Simulation summary

Crystal, Space group, Functional, Remark, min. optical phonon freq. at Γ (imag. as negative) [cm^-1]
Zr₂PtNiSi₂, "R3m, #160", GGA-PBEsol, -, 108.3
TiPt₂Al, "P4/mmm, #123", r²SCAN, -, 80.49
SrPb₂Te₃, "Immm, #71", r²SCAN, -, 22.30
Fe₂Pt₄SeS₃, "Cm, #8", PET-OMat-S (machine-learned potential), -, -33.33
HfPd₂In, "P4/mmm, #123", PET-OMat-S (machine-learned potential), -, 79.76
PoSbBr, P3m1, PET-MAD-S 1.6+D3(BJ) (machine-learned potential), -, 62.18
Mn₅In, "Cmmm, #65", PET-OMat-S (machine-learned potential), -, 130.7
WCo₄Al, "F4̄3m, #216", HSE, doubtful, -283.4